Calculated properties

HSE06 hybrid DFT predicts that Rh_In in bixbyite In2O3 (space group Ia-3) (charge +1, spin 1/2, on the In site with 6 O at a mean 2.18 Å, about Ci symmetry, nucleus: O with 4 In at 2.11 to 2.24 Å, 4.06 Å from the atom with the most spin, mean of 2 alike) has an isotropic ¹⁷O hyperfine coupling a of -3.85 MHz, an axial ¹⁷O hyperfine coupling b (A∥ = a + 2b) of -2.18 MHz, a quadrupole coupling eQVzz/h of ¹⁷O of -1.64 MHz, a field-gradient asymmetry η of 0.71, a net spin on the atom (in its Voronoi cell) of 0.012 electrons and a net s spin on the atom (in its PAW sphere) of 0.001 electrons. RPBE gives a Cr adatom on bare NiAl(110) (remark: the same calculation in r2SCAN+rVV10 missed its lab check on barriers) a hopping diffusion barrier in the easiest direction of 0.256 eV and a hopping diffusion barrier in the second easiest direction of 0.335 eV. r2SCAN+rVV10 gives single B atom + free-standing monolayer h-BN with a 6-atom, one-ring pore and 6 rim atoms each terminated by one H (at a site where it displaces an atom of the sheet) (remark: bonds of the sheet break open) a distance from the sheet's mid-plane of 0.27 Å, a lateral distance from the defect's centre of 1.58 Å, a shortest distance from the guest B to the sheet's H of 1.19 Å and a shortest distance from the guest B to the sheet's N of 1.48 Å. PBEsol ΔSCF on r2SCAN+rVV10 geometries gives an In atom (in C2H6In; bonded to 2 C, and to 2 O of the surface) of the adsorbed product of the step InMe3 → InMe2* + Me* on bare wurtzite ZnO(10-10) (coverage 0.75 per nm²) (remark: not checked against measurements; the product may have lower forms) a core-level In 3d5/2 binding-energy shift (relative to In bonded to 3 C in gaseous InMe3) of -0.62 eV. r2SCAN meta-GGA predicts that La on Hf's site in HfO2 (space group Pca21) (net spin 1 μB at charge 0 and 0 μB at charge -1) (remark: the same atoms are lower as another defect; such energies were too low in their lab check) has a vertical emission energy if radiative (electron capture at charge 0) of 3.65 eV and a vertical photoionization energy (hole release from charge 0) of 1.29 eV. ωB97M-V//r2SCAN+rVV10 predicts that the ligand transfer F* + SiCl3(CH3) → Cl* + SiFCl2(CH3), which hands Cl to the added Zr atom (originally bonded to 6 F) on β-ZrF4(100) with one added ZrF4 unit (1.54 nm² cell) (remark: not checked against measurements) has an adsorption energy before reaction (negative if bound) of -0.54 eV, a reaction energy (from the separated reactants to the separated products) of -0.03 eV, a reaction energy (from the separated reactants to the adsorbed products, before desorption) of -0.79 eV, a desorption energy of the gaseous product of 0.76 eV and a reaction energy (from the separated reactants to the separated products, in the surface's lowest form found) of -0.22 eV. r2SCAN on HSE06 geometries gives H_i-B_N in h-BN (at the measured lattice, charge 0, spin 1/2, about Cs symmetry, nucleus: B with 1 H at 1.38 Å, 2 N at 1.43 Å and 1 B at 1.69 Å, 1.69 Å from the atom with the most spin) a quadrupole coupling eQVzz/h of ¹¹B of 2.94 MHz and a net spin on the atom (in its Voronoi cell) of 0.225 electrons. r2SCAN-D4/SMD//B3LYP-D4 gives the reaction of HOCl with GeH(OH)2(SiH3) in water to give HCl and GeH(OH)2(OSiH3) (1 molar in pure water, molecules treated as undissociated, explicit solvent omitted) (remark: checked against only a few measurements) a Gibbs energy of reaction at 25 °C of -366.2 kJ/mol. r2SCAN meta-GGA predicts that an In atom (bonded to 5 O; 2.54 Å from the defect) at interstitial H (charge -1; as a hydroxyl; nearest metals In at 2.5 Å, In at 2.5 Å, In at 2.5 Å, Ga at 2.9 Å and Ga at 3.1 Å) in amorphous In-Ga oxide (In:Ga = 1:2) (remark: not checked against measurements; a learned potential made the glass; metals trap two of the electrons, and in HSE06 such forms are almost never as stable as charge +1; includes a lasting rearrangement of the glass; without the cell's charged background, about 0.2 eV higher per unit of positive charge; with the core hole its sign may differ) has an initial-state In 1s binding-energy shift (relative to its element's mean in the defect-free film) of 0.29 eV and an initial-state In 1s binding-energy shift (relative to the same atom without the defect) of 0.23 eV. rev-vdW-DF2//r2SCAN+rVV10 predicts that the reaction O-Ti(OiPr)3* + H2O → O-Ti(OH)(OiPr)2* + iPrOH (co-reactant's ligand exchange; following O-H* + Ti(OiPr)4 → O-Ti(OiPr)3* + iPrOH; the grafted Ti is bonded to two O and one OH of the surface) on OH-covered a-Ta2O5 with 4.7 OH nm⁻² (in-plane supercell area 1.27 nm²) (remark: not checked against measurements; one patch of a glass that a learned potential made) has an adsorption energy before reaction (negative if bound) of -0.62 eV, a reaction energy (from the separated reactants to the separated products) of 0.95 eV, a reaction energy (from the separated reactants to the separated products, at the best site found) of 0.09 eV, a reaction energy (from the separated reactants to the adsorbed products, before desorption) of 0.15 eV and a desorption energy of the gaseous product of 0.80 eV. transition-state theory on rev-vdW-DF2//r2SCAN+rVV10 gives the reaction O-Co(C5H5)* + HCOOH → O-Co(O2CH)* + CpH (co-reactant's ligand exchange; following O-H* + CoCp2 → O-Co(C5H5)* + CpH; the grafted Co is bonded to one O and one OH of the surface) on α-cristobalite SiO2(101) with 4.9 single silanols per nm² (1.63 nm² cell) (remark: r2SCAN+rVV10 missed its lab check on barriers; a lower path may exist; a spin crossing wasn't calculated; its electronic state is in doubt; the products lie above the transition state; the reference surface isn't in its lowest form) a log10 of the rate of crossing the barrier in s⁻¹ (from the gas at 1 Torr, per free site, 200 °C) of 0.2, a log10 of the rate of crossing the barrier in s⁻¹ (from the gas at 1 Torr, per free site, 300 °C) of 0.4, a log10 of the rate of crossing the barrier in s⁻¹ (from the gas at 1 Torr, per free site, 400 °C) of 0.6, a log10 of the rate constant of crossing the barrier in s⁻¹ (from the adsorbed state, 100 °C) of -0.6, a log10 of the rate constant of crossing the barrier in s⁻¹ (from the adsorbed state, 200 °C) of 2.4 and a log10 of the rate constant of crossing the barrier in s⁻¹ (from the adsorbed state, 300 °C) of 4.3. r2SCAN+rVV10 on rescaled r2SCAN geometries gives the bound S–vacancy pair, with the vacancy on the C site, in TiC (space group Fm-3m) (S coordinated by 6 Ti, vacancy formation energy included, S referenced to S2 gas and removed C to elemental C) (remark: not checked against measurements) a solution energy (without zero-point energy) of -1.06 eV and a solution energy (with zero-point energy from r2SCAN) of -1.00 eV.